Computed values

* LuCsS2O8 (space group C2/m, No. 12), +0.5% biaxial strain in the (100) plane: GGA-PBE volume per atom 18.8 Å³ per atom